## gas-phase dissociative electron attachment e⁻ + ScEtCl2 → ScCl2 + C2H5⁻
ωB97M-V//ωB97X-D3(BJ) results
remark: not checked against measurements; unsure, as CCSD(T) disagrees
minimum energy thermochemically required for the reaction at 0 K: 3.10 eV

## gas-phase DEA reaction CFI2 + e⁻ → CI2 + F⁻
PBE0-D3(BJ)//ωB97X-D3(BJ) results
remark: not checked against measurements
minimum energy thermochemically required for the reaction at 0 K: 1.21 eV

## gas-phase ion-pair formation e⁻ + WF5(NHMe) → WF4(NHMe)⁺ + F⁻ + e⁻
PBE0-D3(BJ)//ωB97X-D3(BJ) results
remark: not checked against measurements
minimum energy thermochemically required for the reaction at 0 K: 9.28 eV

## gas-phase EI fragmentation ZnFCl + e⁻ → [ZnCl]⁺ + F + 2e⁻
B2GP-PLYP-D3(BJ)//ωB97X-D3(BJ) results
remark: not checked against measurements
minimum energy thermochemically required for the reaction at 0 K: 14.04 eV

## TaCl5⁺ + TaCl5⁻ pair formation from an isolated [TaCl5]2 molecule under electron impact
r2SCAN-D4//ωB97X-D3(BJ) results
remark: not checked against measurements
minimum energy thermochemically required for the reaction at 0 K: 8.34 eV

## polar dissociation of an isolated Co(CO)(NO)(PF3) molecule to Co(CO)(NO)⁺ and PF3⁻ by electron impact
B2GP-PLYP-D3(BJ)//ωB97X-D3(BJ) results
remark: not checked against measurements
minimum energy thermochemically required for the reaction at 0 K: 8.85 eV

## the gas-phase dissociative ionization e⁻ + InH2Me → InH2⁺ + CH3 + 2 e⁻
r2SCAN-D4//ωB97X-D3(BJ) results
remark: not checked against measurements
minimum energy thermochemically required for the reaction at 0 K: 9.26 eV

## dissociative ionization of gaseous ZnH(NH2) into Zn(NH2) + H⁺ + 2 e⁻ by electron impact
ωB97M-V//ωB97X-D3(BJ) results
remark: not checked against measurements
minimum energy thermochemically required for the reaction at 0 K: 16.97 eV

## gas-phase dissociative electron attachment e⁻ + FeCpEt(CO) → FeCpEt⁻ + CO
PBE0-D3(BJ)//ωB97X-D3(BJ) results
remark: not checked against measurements; a ground state's spin is unsure
minimum energy thermochemically required for the reaction at 0 K: 0.23 eV

## gas-phase dissociative electron attachment e⁻ + HfCl2(OMe)2 → HfCl(OMe)2⁻ + Cl
B2GP-PLYP-D3(BJ)//ωB97X-D3(BJ) results
remark: not checked against measurements
minimum energy thermochemically required for the reaction at 0 K: 4.72 eV

## gas-phase dissociative ionization e⁻ + SiH3(tBu) → SiH2(tBu)⁺ + H + 2 e⁻
PBE0-D3(BJ)//ωB97X-D3(BJ) results
remark: not checked against measurements
minimum energy thermochemically required for the reaction at 0 K: 10.60 eV

## dissociative ionization of gaseous WOBr4 into WBr4 + O⁺ + 2 e⁻ by electron impact
CCSD(T)//ωB97X-D3(BJ) results
remark: not checked against measurements; some of this molecule's thresholds have a large triples correction
minimum energy thermochemically required for the reaction at 0 K: 19.47 eV

## gas-phase ion-pair formation e⁻ + AlCl(NMe2) → Al(NMe2)⁺ + Cl⁻ + e⁻
CCSD(T)//ωB97X-D3(BJ) results
remark: not checked against measurements
minimum energy thermochemically required for the reaction at 0 K: 7.68 eV

## the gas-phase dissociative ionization e⁻ + RhCp(chd) → Rh(chd)⁺ + Cp + 2 e⁻, chd: 1,3-cyclohexadiene
PBE0-D3(BJ)//ωB97X-D3(BJ) results
remark: not checked against measurements
minimum energy thermochemically required for the reaction at 0 K: 10.22 eV

## gas-phase DEA reaction HfOF + e⁻ → HfO + F⁻
ωB97M-V//ωB97X-D3(BJ) results
remark: not checked against measurements
minimum energy thermochemically required for the reaction at 0 K: 2.38 eV

## gas-phase dissociative electron attachment e⁻ + CuH(dmap) → Cu(dmap)⁻ + H, dmap: 1-dimethylamino-2-propoxo
PBE0-D3(BJ)//ωB97X-D3(BJ) results
remark: not checked against measurements
minimum energy thermochemically required for the reaction at 0 K: 1.86 eV

## the gas-phase ion-pair formation e⁻ + MoCl5(SH) → MoCl5⁻ + SH⁺ + e⁻
B2GP-PLYP-D3(BJ)//ωB97X-D3(BJ) results
remark: not checked against measurements
minimum energy thermochemically required for the reaction at 0 K: 7.47 eV

## the gas-phase dissociative electron attachment e⁻ + CHFClBr → CFClBr⁻ + H
CCSD(T)//ωB97X-D3(BJ) results
remark: not checked against measurements
minimum energy thermochemically required for the reaction at 0 K: 1.89 eV

## dissociative electron attachment to gas-phase SiF2(OH)2 producing SiF2(OH)⁻ and OH
B2GP-PLYP-D3(BJ)//ωB97X-D3(BJ) results
remark: not checked against measurements
minimum energy thermochemically required for the reaction at 0 K: 3.92 eV

## electron-attachment-induced fragmentation of vapor-phase AlHBr into AlH⁻ and neutral Br
B2GP-PLYP-D3(BJ)//ωB97X-D3(BJ) results
remark: not checked against measurements
minimum energy thermochemically required for the reaction at 0 K: 2.88 eV

## the gas-phase dissociative ionization e⁻ + CuCp(thf) → CuCp + THF⁺ + 2 e⁻, thf: tetrahydrofuran
ωB97M-V//ωB97X-D3(BJ) results
remark: not checked against measurements
minimum energy thermochemically required for the reaction at 0 K: 10.27 eV

## electron-attachment-induced fragmentation of vapor-phase WF4(NH2) into WF3(NH2)⁻ and neutral F
r2SCAN-D4//ωB97X-D3(BJ) results
remark: not checked against measurements
minimum energy thermochemically required for the reaction at 0 K: 4.29 eV

## gas-phase dissociative ionization e⁻ + GaMe3(NMe3) → GaMe3⁺ + NMe3 + 2 e⁻
r2SCAN-D4//ωB97X-D3(BJ) results
remark: not checked against measurements
minimum energy thermochemically required for the reaction at 0 K: 9.23 eV

## gas-phase EI fragmentation SiHBr3 + e⁻ → [SiHBr2]⁺ + Br + 2e⁻
ωB97M-V//ωB97X-D3(BJ) results
remark: not checked against measurements
minimum energy thermochemically required for the reaction at 0 K: 11.41 eV

## ion-pair production in the gas phase (e + CHClBr → CHBr⁺ + Cl⁻ + e)
B2GP-PLYP-D3(BJ)//ωB97X-D3(BJ) results
remark: not checked against measurements
minimum energy thermochemically required for the reaction at 0 K: 9.01 eV

## the gas-phase dissociative electron attachment e⁻ + PH2(iPr) → PH(iPr)⁻ + H
ωB97M-V//ωB97X-D3(BJ) results
remark: not checked against measurements
minimum energy thermochemically required for the reaction at 0 K: 2.41 eV

## gas-phase DEA reaction HfBr4 + e⁻ → HfBr3 + Br⁻
CCSD(T)//ωB97X-D3(BJ) results
remark: not checked against measurements
minimum energy thermochemically required for the reaction at 0 K: 1.24 eV

## the gas-phase dissociative ionization e⁻ + GeCl2I → GeClI + Cl⁺ + 2 e⁻
PBE0-D3(BJ)//ωB97X-D3(BJ) results
remark: not checked against measurements
minimum energy thermochemically required for the reaction at 0 K: 15.16 eV

## dissociative ionization of gaseous ZrOI into ZrO + I⁺ + 2 e⁻ by electron impact
PBE0-D3(BJ)//ωB97X-D3(BJ) results
remark: not checked against measurements; includes a large, rough spin-orbit shift; a ground state's spin is unsure
minimum energy thermochemically required for the reaction at 0 K: 13.87 eV

## gas-phase dissociative electron attachment e⁻ + GeMe2Br → GeMe2⁻ + Br
B2GP-PLYP-D3(BJ)//ωB97X-D3(BJ) results
remark: not checked against measurements
minimum energy thermochemically required for the reaction at 0 K: 2.10 eV

## electron-attachment-induced fragmentation of vapor-phase CF3NO into CF3N⁻ and neutral O, parent molecule: trifluoronitrosomethane
B2GP-PLYP-D3(BJ)//ωB97X-D3(BJ) results
remark: not checked against measurements
minimum energy thermochemically required for the reaction at 0 K: 2.49 eV

## the gas-phase dissociative electron attachment e⁻ + Se(SH)2 → Se(SH)⁻ + SH
CCSD(T)//ωB97X-D3(BJ) results
remark: not checked against measurements
minimum energy thermochemically required for the reaction at 0 K: 0.14 eV